First-principles data

Within r²SCAN, monoclinic Bi1 Hf1 O6 Sr2 (space group C2/m, No. 12) (remark: doubtful: the average over energy may be far from the value at the Fermi level itself, and can even change the other way) is found to have a density of states within about 0.4 eV of the Fermi level of 0.207 states/eV per atom.